Formula, Symmetry, Method, Theoretical band gap [eV]
trigonal Ge1 O6 Ta1 Y1, P-31m, DD-PBE0, 5.0